Calculated properties

formula	case	theory	remark	net areal density of Rh atoms added per cycle at 100 °C [atoms/nm²]
thermal ALD of rhodium on Rh(111) with Rh(N,N'-dimethylacetamidinate)(CO)₂ followed by HCOOH	doses: 10 Pa for 2 s then 100 Pa for 10 s, with 5 s purges, Me-amd: N,N'-dimethylacetamidinate	a mean-field microkinetic model on optB88-vdW//rev-vdW-DF2 (worse than guessing on published processes)	this model missed its lab check; the model has no sink for the precursor's carbon, so any that stays limits growth; no growth of Rh, with solid C favoured; that may be false, as this functional puts deposition too far uphill	0.0070